When a free-standing (110) film of 8 cation layers cut from monoclinic (P21/c) Hf0.5Zr0.5O2 (Hf and Zr in alternate planes, with 1 HF taken up on each face per 38 Å² cell) is calculated with r2SCAN+rVV10 (remark: not checked against measurements; sensitive to the arrangement of H), the absolute value of the vacuum-level discontinuity across the film is 0.08 eV and the Δ(E_vac − E_VBM) relative to the bare film (bulk VBM, mean of the two faces) is 1.57 eV.